Formula; Symmetry; System; Theory; Remark; Result
dissociative electron capture by gaseous HfOCl to give HfCl⁻ and atomic oxygen; -; -; ωB97M-V//ωB97X-D3(BJ); not checked against measurements; thermodynamic threshold (T = 0 K) 6.97 eV
hydroxylated (-111) surface of monoclinic HfO2 with 2.3 terminal and 2.3 bridging OH groups per nm²; -; C atom (bonded to 2 O, and to O and Hf of the surface) of intact adsorbed CO2, adsorbed at an areal density of 0.76/nm²; PBEsol ΔSCF on r²SCAN+rVV10 geometries; "not checked against measurements; at best metastable, as a reacted form is lower; less sure, as electrons probably drifted into a level that the hole pulls down"; XPS chemical shift of C 1s vs. C bonded to 2 O in CO2(g) -2.81 eV
h-BN; -; point defect Y(B), μi = μi(pure element) for every species; rev-vdW-DF2 with HSE06 band edges; "not converged with the cell's size; not checked against measurements"; "defect formation energy with EF halfway between the VBM and CBM 3.36 eV; lowest-formation-energy charge state at midgap 0.00 e"
gaseous CrO2Cl2; -; name: dichlorodioxochromium; ωB97X-D3(BJ); -; "energy of zero-point vibrations 0.288 eV; ω_min (harmonic) 144 cm^-1; highest harmonic frequency 1168 cm^-1"
Al replacing Co at the coincidence heterointerface of CoAl(110) and the Si-terminated (111) face of 3C-SiC; -; substituting on the most open Co site, one antisite atom per 0.90 nm², matched at 8:11 surface cells, rotated by 12.4°, SiC strained by 3.1% and -3.3%; r2SCAN; "not checked against measurements; an idealized interface, with no sites tried inside the SiC; the host has moments that may be an artifact; may not be fully relaxed; the interface was relaxed in a higher electronic state"; energy of the segregated solute minus that of the solute on a substitutional site in bulk CoAl -1.11 eV
gas-phase dissociative ionization e⁻ + SnMe2I2 → SnMeI2 + CH3⁺ + 2 e⁻; -; -; r²SCAN-D4//ωB97X-D3(BJ); not checked against measurements; thermodynamic threshold (T = 0 K) 12.62 eV
bare C54 TiSi2(001) surface; -; reaction MoO2Br2 → MoO2* + Br* + Br* (in which further bonds part too), A = 1.57 nm² per cell; optB88-vdW//r²SCAN+rVV10; "r2SCAN+rVV10 missed its lab check on barriers; a lower path may exist; its electronic state is in doubt; other bonds change too; the slab has a lower form"; apparent barrier (transition state vs. separated reactants) -5.36 eV
fourth transition state in the aqueous oxidation of the Si-H bond of Si(OH)F2-H by peracetic acid; -; "3 further explicit waters, etchant at 1 mol/L, multistep oxidation; at this point: H-O forms, Si-H breaks and O-O breaks"; B3LYP-D4/C-PCM; -; "Si–H distance to the leaving group 1.574 Å; imaginary frequency magnitude 755 cm^-1"
β-Si3N4; -; point defect Pt(Si), charge -3, spin 1/2, about C1 symmetry, nucleus: N with 3 Si at 1.72 to 1.77 Å, 4.77 Å from the atom with the most spin; HSE06; -; "¹⁴N isotropic hyperfine coupling constant 4.88 MHz; b(¹⁴N) in A∥ = a + 2b 0.65 MHz; ¹⁴N nuclear quadrupole coupling constant -2.37 MHz; asymmetry parameter η 0.14; atomic spin population (Voronoi partitioning) 0.013 electrons; s contribution to the site's PAW-sphere spin magnetisation 0.002 electrons"
Sr/Ti co-substituted wurtzite AlN with cation-site fractions of 12.5% Sr and 12.5% Ti; -; unstressed, disorder represented by a single Al36Sr6Ti6N48 quasirandom cell; LDA; not checked against measurements; "lattice constant a 3.217 Å; lattice parameter c 5.074 Å"
Al2Pt; No. 225; fluorite, sheared on the (001) plane in the [100] direction, all other stresses relaxed to zero; PBEsol; "not checked against measurements; in r2SCAN an instability sets in before the peak"; critical engineering shear strain at the stress peak 9.6 %
the gas-phase dissociation n-C3F7 → CF3CF2CF + F; -; parent molecule: heptafluoropropyl radical; B2GP-PLYP-D3(BJ)//ωB97X-D3(BJ); not checked against measurements; bond dissociation energy (BDE) at 0 K 4.82 eV
H-covered Si0.5Ge0.5(001)-2×1, coherently strained to Si (−2.0% in-plane strain); -; reaction H(g) + H* → H2(g) (abstraction by a radical) at a surface Si atom, A = 2.36 nm² per surface cell; r²SCAN+rVV10; one random arrangement of the alloy; change in the reaction energy on including ZPE, for separated reactants going to separated products 0.06 eV
diamond-cubic Ge; Fd-3m; interstitial Al, charge +1, no free-carrier scattering; r²SCAN + T-matrix and Boltzmann transport; this method missed its lab check on dopants that give free carriers; "phononic thermal conductivity at 300 K with 1 × 10¹⁷ defects per cubic centimeter 60.3 W/mK; κL at 300 K with 1 × 10¹⁸ defects/cm³ 59.8 W/mK; lattice thermal conductivity at 300 K for a defect concentration of 1 × 10¹⁹ cm⁻³ 55.8 W/mK; lattice contribution to the thermal conductivity at 300 K with 1 × 10²⁰ defects per cm³ 40.1 W/mK; phonon heat conductivity for 1 × 10²¹ defects per cubic centimeter at 300 K 19.7 W/mK"
gaseous CN; -; name: cyano radical; ωB97M-V//ωB97X-D3(BJ); -; AIE 13.84 eV
scission of surface-bound Co(CO)3(NO) into surface-bound Co(CO)2(NO) and CO on the Al/Co termination of CoAl(110); -; -; r²SCAN+rVV10//rev-vdW-DF2; "this method puts whole depositions too far uphill; the slab's lower magnetic state isn't used"; ΔE_rxn (species adsorbed separately) -1.58 eV
H⁺ dissociation from aqueous [NbF5(OH)]⁻ to form [NbOF5]²⁻; -; -; LC-ωPBE-D3(BJ)/SMD//B3LYP-D4 with no outer waters and a literature proton hydration energy; "the same calculation in ωB97M-V/SMD missed its lab check; the method's mean absolute error on like measurements is 4.1 log units"; acid dissociation exponent at 25 °C 5.6
Ir; -; vacancy-mediated Co diffusion on the Ir sublattice, path: the lowest for long-range travel; PBEsol; this method missed its lab check; "activation volume for migration (positive when the barrier increases with pressure) 2.3 Å³; rate of change of the diffusion barrier with equibiaxial tensile strain in the (111) plane, lowest value over orientations -121 meV/%; rate of change of the diffusion barrier with equibiaxial tensile strain in the (111) plane, highest value over orientations -64 meV/%; lower limit over orientations of the slope of hopping barrier versus tensile strain, uniaxial loading along [100] -138 meV/%; upper limit over orientations of the slope of hopping barrier versus tensile strain, uniaxial loading along [100] 32 meV/%"
adsorbed CH3Cl on Cu(111); -; -; optB88-vdW//rev-vdW-DF2; the same calculation in rev-vdW-DF2 missed its lab check; "E_ads (negative if bound) -0.37 eV; reaction energy to form it from the gases CH4, HCl and H2 0.45 eV"
bond-breaking step that turns adsorbed Al(CH2CHCH2)I into adsorbed Al(CH2CHCH2) plus iodine adatom on Al/Ir-terminated IrAl(110); -; -; rev-vdW-DF2; DFT didn't follow the whole path; "Al-I bond length in the transition state (breaking bond) 2.87 Å; ν‡ (magnitude of the imaginary frequency, fixed slab) 18 cm^-1; net Bader charge of the adsorbate at the transition state 0.83 e; zero-point energy contribution to the forward activation barrier -0.01 eV"
In-Ga-Zn oxide (amorphous, 2:1:1 metal atomic ratio); -; "O atom (bonded to 2 In, 1 Ga and 1 Zn; to 1 In, 1 Ga and 1 Zn without the defect; 3.18 Å from the defect) at an O vacancy (charge 0; the missing O was bonded to 2 In and 2 Zn; nearest metals Zn at 1.6 Å, Zn at 1.9 Å, In at 2.1 Å, In at 2.5 Å and Ga at 3.4 Å)"; HSE06 on r²SCAN geometries; "such values missed their lab check; a learned potential made the glass"; ¹⁷O quadrupole coupling constant (C_Q) -3.24 MHz
HfF4(100); -; reaction Hf* + 4 F* + 3 HBr(g) → Hf vacancy + HfFBr3(g) + 3 HF(g) at a top Hf atom (originally bonded to 6 F), 1.52 nm² cell; HSE06-D3(BJ)//r²SCAN+rVV10; r2SCAN+rVV10 missed its lab check on which materials etch; total reaction energy per atom removed 3.55 eV
Pd5As; No. 12; r2SCAN-optimized geometry with lattice parameters a < b < c; r2SCAN; -; constant-mean-free-path ρλ (harmonic mean over the three principal axes) 15.7 ×10⁻¹⁶ Ω m²
reaction Al(EtCp)(CH3)* → Al(CH3)* + (EtCp)* on Al/Ni-terminated NiAl(110); -; -; RPBE//rev-vdW-DF2; -; transition-state energy relative to the adsorbed reactant 0.53 eV
Ru(acac) adsorbed on Ru(10-11); -; acac: acetylacetonate; rev-vdW-DF2; close to its periodic image, so may depend on the cell's size; "minimum Ru-Ru bond length between adsorbate and surface 2.46 Å; closest C(ads)–Ru(surf) contact 2.20 Å; closest O(ads)–Ru(surf) contact 2.10 Å; longest carbon-carbon bond length in the adsorbate 1.51 Å; Ru-O bond length of the adsorbed species 2.02 Å; maximum C-O bond length within the adsorbate 1.40 Å"
V_O defect in amorphous In-Ga-Zn oxide, In/Ga/Zn = 1/4/1; -; sample #1, 174 atoms; r²SCAN + transition-state theory; "a learned potential made the glass; not checked against measurements; corrected for the glass's own relaxation; a lower path may be missing"; "effective activation energy of defect diffusion, charge state +2, 100 to 400 °C 2.04 eV; log10 D0 (cm²/s), q = +2, 100–400 °C -3.2"
amorphous InGaZnO4 of low density (4.75 g/cm³); -; "Ga atom (neighbours O at 1.83, 1.88 and 1.93 Å; H at 1.53 Å; nearest metal In at 2.99 Å; 1.53 Å from the defect) at an O vacancy holding two H (charge 0; as two H on metals; the missing O was bonded to 1 In, 1 Ga and 1 Zn; nearest metals Ga at 2.0 Å, Zn at 2.2 Å, In at 2.2 Å, Ga at 3.0 Å and Zn at 3.7 Å)"; LAK on r²SCAN geometries; "such values missed their lab check; a learned potential made the glass"; "⁷¹Ga quadrupolar coupling constant C_Q -30.8 MHz; electric field gradient asymmetry parameter 0.29"
self-trapped-hole peroxide state (q = +2) in amorphous Ga2O3; -; on atoms no more than a few Å from an O site at the VB top that originally had 1.80 Å, 1.87 Å and 2.13 Å bonds to Ga; DD-PBE0; "a learned potential made the glass; not checked against measurements, and a related check on crystals missed; one site in one model"; "(2+/0) thermodynamic transition level below the conduction band edge 3.24 eV; (2+/0) thermodynamic transition level above the valence band edge 1.73 eV"
SiH2F(ads) → SiH2(ads) + F(ads) on the Mo(111) surface; -; -; RPBE//rev-vdW-DF2; -; transition-state energy relative to the adsorbed reactant 0.35 eV
Ti(CH3NCH2)(N(CH3)2)Cl2 adsorbed on Al-terminated γ-TiAl(110); -; -; rev-vdW-DF2; -; "Bader net charge Q_ads -2.45 e; ΔWF on adsorption, 1.37 nm² per adsorbate -0.28 eV; top harmonic vibrational frequency of the adsorbed species 3039 cm^-1"
Pb-substituted Pbca Hf0.5Zr0.5O2 (antipolar orthorhombic), Pb/(all cations) = 6.25%, compensating O vacancy site fraction = 3.12%; -; unstressed, disorder represented by a single Hf15Zr15Pb2O62 quasirandom cell; PBEsol; not checked against measurements; energy difference from the polar Pca2_1 phase, E − E(Pca2_1) -14.8 meV per formula unit
PF3 adsorbate layer on the mixed Mo–N termination of β-Mo2N(001); -; in-plane cell area 1.08 nm²; r²SCAN+rVV10//rev-vdW-DF2; "not checked against measurements; at best metastable in rev-vdW-DF2"; "adsorption energy per adsorbate averaged over the adlayer, 0.9 per square nanometre, negative if bound -1.76 eV; adsorption energy per adsorbate averaged over the adlayer, 3.7 per square nanometre, negative if bound -1.74 eV; adsorption energy per adsorbate averaged over the adlayer, 4.6 per square nanometre, negative if bound -1.74 eV"